First-principles data

Crystal, Case, Functional, Remark, Result
a-InGaZnO (In:Ga:Zn = 4:2:3), "Ga atom (bonded to 4 O; 3.83 Å from the defect) at an O vacancy (charge 0; the missing O was bonded to 2 In and 2 Ga; nearest metals Ga at 1.5 Å, Ga at 1.9 Å, In at 2.4 Å, In at 2.5 Å and Zn at 3.5 Å)", LAK on r2SCAN geometries, such values missed their lab check; a learned potential made the glass; it may ionize in a larger cell, ⁷¹Ga C_Q -7.2 MHz
amorphous In-Ga-Zn oxide (In:Ga:Zn = 4:1:1), "Ga atom (bonded to 5 O at 1.86 to 2.13 Å) (the lower in coupling of 2 such), defect-free, quenched sample 4", r2SCAN with semicore states, such values missed their lab check; a learned potential made the glass, ⁷¹Ga C_Q 6.5 MHz
a-In-Ga-O (cation ratio In:Ga = 3:1), "Ga atom (bonded to 5 O; 3.44 Å from the defect) at an O vacancy (charge +2; the missing O was bonded to 1 In and 2 Ga; nearest metals Ga at 2.1 Å, In at 2.3 Å, Ga at 2.8 Å, In at 3.4 Å and Ga at 3.4 Å)", HSE06 on r2SCAN geometries, such values missed their lab check; a learned potential made the glass; includes a lasting rearrangement of the glass, ⁷¹Ga C_Q 15.3 MHz
a-InGaZnO (In:Ga:Zn = 3:1:1), "Ga atom (bonded to 4 O; 3.24 Å from the defect) at interstitial H (charge +1; as a hydroxyl; nearest metals In at 2.6 Å, In at 2.6 Å, In at 3.0 Å, Ga at 3.2 Å and In at 3.8 Å)", r²SCAN, such values missed their lab check; a learned potential made the glass, ⁷¹Ga C_Q 11.8 MHz; ηQ 0.84